* MgGeBi2 (P4/mmm): optB88-vdW (remark: doubtful) density of states within about 0.2 eV of the Fermi level 0.514 states/eV per atom, mean Fermi velocity 9.059 10⁵ m/s
* PbCdSnTe3 (P3m1): GGA-PBEsol density of states within about 0.2 eV of the Fermi level 0.103 states/eV per atom, shear modulus (Hill average) 19.80 GPa, Young's modulus (Hill average) 52.33 GPa, elastic constant C11 75.85 GPa, elastic constant C12 33.11 GPa, elastic constant C13 39.20 GPa
* Hf2IrAl5 (C2/m), lattice parameters set to Ti2IrAl5 values: HSE06 hybrid DFT density of states within about 0.2 eV of the Fermi level 0.306 states/eV per atom
* δ-Al3Ni2, +4.5% shear, axes [1-100] and [11-20]: HSE12 density of states within about 0.2 eV of the Fermi level 0.187 states/eV per atom
* InBi (P4/nmm), (100) biaxial strain, ε = -3.6%: WC density of states within about 0.2 eV of the Fermi level 0.285 states/eV per atom
* RbSnTe2 (I4/mcm): optB86b-vdW density of states within about 0.2 eV of the Fermi level 0.350 states/eV per atom
* LaZn4Ga2 (Cmmm), at 20 GPa: HSE06 hybrid DFT density of states within about 0.2 eV of the Fermi level 0.223 states/eV per atom
* Co4PtSi5 (P4/m): PBEsol+SOC density of states within about 0.2 eV of the Fermi level 0.668 states/eV per atom, largest spin moment on one atom 0.291 μB, largest orbital moment on one atom, in size 0.005 μB
* ordered LaCo2Mg0.5Zn0.5 (Amm2): HSE06 hybrid DFT density of states within about 0.2 eV of the Fermi level 0.497 states/eV per atom, spin polarisation near the Fermi level 20.14 %, largest spin moment on one atom 2.102 μB
* LaYAl2 (Amm2): GGA-PBEsol density of states within about 0.2 eV of the Fermi level 1.046 states/eV per atom, mean Fermi velocity 2.769 10⁵ m/s, energy relative to the P4/mmm structure 42.56 meV/atom
* Hf4CdGaN2 (P-6m2): WC density of states within about 0.2 eV of the Fermi level 0.323 states/eV per atom
* ZrNiAs (Cmcm): DFT-LDA density of states within about 0.2 eV of the Fermi level 0.795 states/eV per atom
* Cr4Ru (I4/m), -3% biaxial strain in the (100) plane: OFR2 density of states within about 0.2 eV of the Fermi level 1.091 states/eV per atom
* Ta4Al (Fmmm): DFT-LDA density of states within about 0.2 eV of the Fermi level 1.120 states/eV per atom
* In2Ni3As (R-3m), lattice parameters set to Mg2Ni3As values: r2SCAN meta-GGA density of states within about 0.2 eV of the Fermi level 0.442 states/eV per atom
* L12 PtNi3 (Pm-3m), +1% biaxial strain in the (111) plane: PBEsol+SOC density of states within about 0.2 eV of the Fermi level 1.682 states/eV per atom, largest spin moment on one atom 0.647 μB, largest orbital moment on one atom, in size 0.102 μB